Simulation summary

crystal & symmetry & theory & mean electronic relative permittivity & long-wavelength refractive index (mean over directions) \\
\hline
Li$_{2}$MgSiSTe$_{3}$ & #8 & PBEsol & 6.242 & 2.498 \\
BiSbSi$_{2}$O$_{7}$ & #5 & PBEsol & 4.355 & 2.087 \\